Relaxed structures from a DFT study of Hf on La's site next to N on O's site in La2O3 (P-3m1); at a 4-fold site of O

They can include metastable forms, forms that only their symmetry keeps from distorting, and reference structures, such as a clean host or a free molecule. Many lattices were held, and may come from another functional. Learned potentials proposed many of the starting structures, and made any amorphous part.

A supercell with the defect (1 Hf, 27 La, 1 N and 41 O atoms), relaxed in r2SCAN:
70
Lattice="9.8381 -3.408 0 1.9676 -10.224 -6.127 -1.9676 10.224 -6.127" pbc="T T T"
La 1.96 -1.121 -10.805
La 7.878 -4.54 -10.734
La 5.88 -1.136 -10.744
O 9.845 -5.711 -10.071
O 3.912 -2.299 -10.089
O 7.882 -2.259 -10.083
O 1.962 1.137 -10.126
O 5.918 1.162 -10.106
O 9.839 -7.979 -8.278
O 3.944 -4.546 -8.301
O 7.847 -4.549 -8.283
O 1.959 -1.121 -8.311
O 5.893 -1.131 -8.31
O 0.006 2.284 -8.309
O 3.922 2.27 -8.324
O 7.869 2.303 -8.305
O 5.694 -8.084 -8.157
La 9.831 -5.689 -7.658
La 3.925 -2.263 -7.663
La 7.87 -2.267 -7.666
La 1.962 1.144 -7.676
La 5.902 1.148 -7.669
La 3.933 4.549 -7.666
La 0 4.565 -7.664
La 7.867 -9.119 -7.606
La 1.993 -5.681 -7.609
La 5.878 -5.696 -7.615
O 9.873 -10.248 -6.195
O 7.843 -6.831 -6.172
O 1.973 -3.412 -6.162
O 9.806 -3.401 -6.152
O 1.967 3.448 -6.155
O 5.911 3.411 -6.158
O -0.01 6.848 -6.165
O 5.906 -3.384 -6.092
O 3.964 -0.006 -6.149
O 7.851 0.023 -6.121
O 3.936 6.806 -6.137
O 6.051 -10.324 -6.045
O 3.942 -6.626 -6.032
O 7.709 6.703 -6.037
La 1.983 -7.956 -4.674
La 5.881 -7.955 -4.684
La 1.973 -1.129 -4.685
La -0.002 2.278 -4.685
La 3.941 2.271 -4.683
La 9.841 -7.931 -4.611
La 3.944 -4.543 -4.616
La 7.879 -4.514 -4.621
La 5.896 -1.131 -4.609
La 7.866 2.255 -4.597
La 1.976 5.658 -4.611
O 1.943 -5.673 -3.964
O 5.933 -5.676 -3.964
N 1.97 1.142 -3.981
O 9.872 -5.653 -3.947
O 3.898 -2.223 -3.918
O 7.905 -2.232 -3.922
O 5.871 1.16 -3.91
O -0.003 4.511 -3.925
O 3.924 4.487 -3.918
O 3.937 -4.521 -2.175
O 7.874 -4.533 -2.192
O 5.921 -1.152 -2.166
O 1.963 -0.886 -2.044
Hf 1.973 1.135 -2.02
O 0.224 2.146 -2.032
La 9.824 -5.651 -1.489
La 7.897 -2.289 -1.483
La 3.946 -2.242 -1.489

A supercell with the defect (1 Hf, 27 La, 1 N and 41 O atoms), relaxed in HSE06:
70
Lattice="9.8381 -3.408 0 1.9676 -10.224 -6.127 -1.9676 10.224 -6.127" pbc="T T T"
La 1.952 -1.137 -10.787
La 0.004 2.275 -10.779
La 7.877 -4.541 -10.725
La 5.877 -1.139 -10.732
O 9.842 -5.718 -10.058
O 3.907 -2.298 -10.08
O 7.886 -2.261 -10.07
O 1.961 1.135 -10.142
O 5.92 1.162 -10.095
O 9.836 -7.983 -8.276
O 7.842 -4.552 -8.279
O 3.944 -4.54 -8.308
O 1.952 -1.121 -8.313
O 5.894 -1.133 -8.303
O 0.008 2.288 -8.309
O 3.918 2.269 -8.324
O 7.868 2.304 -8.303
O 5.687 -8.089 -8.172
La 9.824 -5.694 -7.663
La 3.923 -2.26 -7.669
La 7.872 -2.273 -7.671
La 1.96 1.142 -7.689
La 5.902 1.146 -7.673
La 0.002 4.572 -7.67
La 3.928 4.552 -7.674
La 7.863 -9.129 -7.613
La 1.996 -5.676 -7.613
La 5.869 -5.7 -7.622
O 9.888 -10.263 -6.195
O 7.823 -6.849 -6.173
O 1.97 -3.411 -6.165
O 9.797 -3.398 -6.16
O 3.959 -0.007 -6.159
O 5.904 3.408 -6.158
O 1.963 3.459 -6.16
O -0.013 6.87 -6.165
O 6.102 -10.351 -6.055
O 5.907 -3.382 -6.079
O 7.855 0.029 -6.114
O 3.936 6.809 -6.134
O 3.946 -6.578 -6.032
O 7.669 6.668 -6.038
La 5.891 -7.948 -4.665
La 1.971 -1.133 -4.687
La -0.007 2.284 -4.689
La 3.944 2.273 -4.686
La 9.84 -7.928 -4.595
La 3.946 -4.542 -4.61
La 7.875 -4.508 -4.612
La 5.896 -1.135 -4.603
La 7.861 2.249 -4.583
La 1.977 5.656 -4.601
O 1.938 -5.671 -3.955
O 5.933 -5.678 -3.956
O 9.868 -5.654 -3.952
N 1.967 1.144 -4.005
O 3.894 -2.215 -3.92
O 7.91 -2.231 -3.925
O 5.867 1.159 -3.912
O -0.004 4.514 -3.925
O 3.918 4.482 -3.917
O 3.936 -4.516 -2.175
O 7.868 -4.533 -2.202
O 5.928 -1.157 -2.181
O 1.96 -0.878 -2.059
Hf 1.971 1.135 -2.061
O 0.23 2.145 -2.042
La 9.816 -5.646 -1.494
La 7.898 -2.293 -1.49
La 3.951 -2.233 -1.498

A supercell with the defect (1 Hf, 27 La, 1 N and 41 O atoms), relaxed in PBEsol:
70
Lattice="9.8381 -3.408 0 1.9676 -10.224 -6.127 -1.9676 10.224 -6.127" pbc="T T T"
La 1.952 -1.135 -10.786
La 0.007 2.275 -10.779
La 7.879 -4.539 -10.727
La 5.875 -1.141 -10.733
O 9.842 -5.715 -10.055
O 3.907 -2.298 -10.074
O 7.886 -2.259 -10.07
O 1.961 1.135 -10.13
O 5.918 1.159 -10.091
O 9.835 -7.982 -8.279
O 7.843 -4.552 -8.284
O 3.945 -4.543 -8.306
O 1.952 -1.121 -8.314
O 5.893 -1.135 -8.304
O 0.009 2.288 -8.316
O 3.92 2.269 -8.325
O 7.868 2.303 -8.308
O 5.695 -8.086 -8.191
La 9.825 -5.693 -7.66
La 3.921 -2.261 -7.666
La 7.875 -2.273 -7.67
La 1.96 1.143 -7.683
La 5.902 1.146 -7.671
La 0.003 4.571 -7.668
La 3.929 4.552 -7.669
La 7.864 -9.126 -7.612
La 1.992 -5.675 -7.612
La 5.874 -5.703 -7.621
O 9.888 -10.26 -6.201
O 7.816 -6.854 -6.177
O 1.967 -3.41 -6.168
O 9.792 -3.395 -6.161
O 3.961 -0.008 -6.157
O 5.906 3.407 -6.159
O 1.962 3.462 -6.16
O -0.016 6.878 -6.17
O 6.096 -10.352 -6.05
O 5.91 -3.39 -6.074
O 7.864 0.027 -6.113
O 3.934 6.815 -6.134
O 3.95 -6.586 -6.026
O 7.676 6.669 -6.034
La 5.89 -7.949 -4.662
La 1.97 -1.135 -4.685
La -0.012 2.288 -4.687
La 3.946 2.273 -4.684
La 9.839 -7.931 -4.595
La 3.949 -4.544 -4.611
La 7.872 -4.505 -4.611
La 5.894 -1.136 -4.603
La 7.861 2.252 -4.585
La 1.979 5.657 -4.599
O 1.94 -5.671 -3.954
O 9.863 -5.656 -3.951
N 1.966 1.144 -4.015
O 5.934 -5.679 -3.949
O 3.896 -2.22 -3.919
O 7.905 -2.232 -3.92
O 5.872 1.157 -3.912
O -0.003 4.521 -3.922
O 3.92 4.487 -3.917
O 3.937 -4.517 -2.178
O 7.869 -4.53 -2.199
O 5.924 -1.155 -2.181
O 1.959 -0.887 -2.078
Hf 1.969 1.135 -2.056
O 0.22 2.151 -2.058
La 9.818 -5.648 -1.495
La 7.895 -2.289 -1.488
La 3.947 -2.235 -1.496

A supercell with the defect (1 Hf, 27 La, 1 N and 41 O atoms), relaxed in RPBE:
70
Lattice="9.8381 -3.408 0 1.9676 -10.224 -6.127 -1.9676 10.224 -6.127" pbc="T T T"
La 1.959 -1.118 -10.81
La 7.88 -4.537 -10.736
La 5.875 -1.134 -10.746
O 9.844 -5.711 -10.077
O 3.91 -2.301 -10.092
O 7.877 -2.255 -10.089
O 1.962 1.137 -10.13
O 5.917 1.161 -10.111
O 9.84 -7.977 -8.279
O 3.948 -4.546 -8.297
O 7.852 -4.542 -8.283
O 1.959 -1.119 -8.312
O 5.889 -1.129 -8.308
O 0.006 2.284 -8.31
O 3.921 2.269 -8.324
O 7.869 2.3 -8.305
O 5.708 -8.075 -8.151
La 9.833 -5.689 -7.657
La 3.921 -2.263 -7.661
La 7.869 -2.261 -7.665
La 1.962 1.144 -7.675
La 5.901 1.15 -7.667
La 3.935 4.546 -7.665
La -0.002 4.563 -7.663
La 7.873 -9.118 -7.607
La 1.992 -5.678 -7.608
La 5.885 -5.692 -7.615
O 9.869 -10.244 -6.201
O 7.85 -6.825 -6.175
O 1.972 -3.411 -6.167
O 5.911 3.409 -6.163
O -0.01 6.839 -6.168
O 5.91 -3.381 -6.091
O 9.812 -3.395 -6.143
O 3.958 -0.004 -6.143
O 7.85 0.022 -6.124
O 1.968 3.439 -6.148
O 3.932 6.804 -6.138
O 6.033 -10.315 -6.047
O 3.945 -6.644 -6.035
O 7.723 6.713 -6.038
La 1.984 -7.957 -4.678
La 5.879 -7.956 -4.689
La 1.973 -1.123 -4.677
La 0.005 2.273 -4.677
La 3.937 2.268 -4.675
La 9.84 -7.929 -4.614
La 3.945 -4.546 -4.619
La 7.881 -4.512 -4.621
La 5.895 -1.133 -4.61
La 7.867 2.254 -4.601
La 1.977 5.656 -4.611
O 1.943 -5.673 -3.969
O 5.936 -5.676 -3.968
N 1.973 1.142 -3.966
O 9.871 -5.654 -3.947
O 3.899 -2.229 -3.92
O 7.904 -2.231 -3.921
O 5.874 1.158 -3.913
O -0.002 4.511 -3.926
O 3.93 4.49 -3.919
O 3.937 -4.527 -2.174
O 7.874 -4.532 -2.187
O 5.918 -1.152 -2.163
O 1.963 -0.901 -2.038
Hf 1.976 1.134 -1.99
O 0.214 2.152 -2.025
La 9.823 -5.656 -1.488
La 7.893 -2.287 -1.482
La 3.946 -2.25 -1.489
